At the DFT (PBEsol) level, tetragonal Pd5Co2Sn (I4/mmm) shows a ΔHf of -0.2 eV per atom.
At the PET-OMat-S (machine-learned potential) level, In2B3AsSb4 (R3m) shows a ΔHf of 0.4 eV per atom.
According to SCAN, hexagonal CaCo5 (P6/mmm) (remark: doubtful: it includes the strain energy of another functional's geometry) has a ΔHf of 0.0 eV per atom.
At the DFT (PBEsol) level, SrTe3 (P-421m) shows a ΔHf of -0.8 eV per atom.
According to BEEF-vdW, orthorhombic MgHg5S6 (C222) has a ΔHf of -0.3 eV per atom.
According to PET-OMat-S (machine-learned potential), tetragonal Co2AlSn (I4/mmm) has a ΔHf of -0.2 eV per atom.
According to PET-OMat-S (machine-learned potential), TaWCoAl6 (P2) has a ΔHf of -0.1 eV per atom.
At the MS-PBEl level, orthorhombic Cr3CP (Cmcm) (remark: doubtful: it includes the strain energy of another functional's geometry) shows a ΔHf of -0.1 eV per atom.
At the vdW-DF-cx level, orthorhombic Au2TeS (Cmc2_1) (remark: doubtful: it includes the strain energy of another functional's geometry) shows a ΔHf of 0.1 eV per atom.
According to DFT-LDA, rhombohedral BiIn2FeO6 (R3) (remark: not the ground state; doubtful: it includes the strain energy of another functional's geometry) has a ΔHf of -1.6 eV per atom.
According to WC, cubic CuCr5Se8 (F-43m) (remark: doubtful: it includes the strain energy of another functional's geometry) has a ΔHf of -0.5 eV per atom.
According to PET-OMat-S (machine-learned potential), Y2IrCo (P4/mmm) has a ΔHf of -0.5 eV per atom.
According to r2SCAN meta-GGA, orthorhombic Ba2CdBi2 (Cmc2_1) has a ΔHf of -1.0 eV per atom.
According to r2SCAN meta-GGA, trigonal Ni3Cu6Sn2Bi (P3m1) has a ΔHf of 0.1 eV per atom.
At the optB88-vdW level, triclinic NaHg2GaS4 (P1) (remark: doubtful: it includes the strain energy of another functional's geometry) shows a ΔHf of -0.7 eV per atom.
According to r²SCAN+D4+SOC, tetragonal Rb2SrCdAs2 (P-4m2) has a ΔHf of -0.8 eV per atom.
At the MACE-MPA-0 (machine-learned potential) level, rhombohedral CuGeAsSe (R3m) shows a ΔHf of -0.2 eV per atom.
According to DFT (PBEsol), cubic V6PdPt (Pm-3) has a ΔHf of -0.3 eV per atom.
At the RPA@r²SCAN level, hexagonal Mo3Rh2Ni (P-6m2) shows a ΔHf of 0.0 eV per atom.
According to MACE-MPA-0 (machine-learned potential), trigonal Cd2HgSe2Te (P3m1) has a ΔHf of -0.5 eV per atom.
At the MACE-MPA-0 (machine-learned potential) level, YCo2Al2 (I4/mmm) shows a ΔHf of -0.5 eV per atom.
According to HSE06 hybrid DFT, tetragonal Cs2Ba2PAs (P4mm) has a ΔHf of -0.8 eV per atom.
At the DFT (PBEsol) level, orthorhombic Cu3Al2Sn (Amm2) shows a ΔHf of 0.0 eV per atom.
At the OFR2 level, Cr2Pd3Pt5 (Pm) (spins ferromagnetic) shows a ΔHf of -0.1 eV per atom.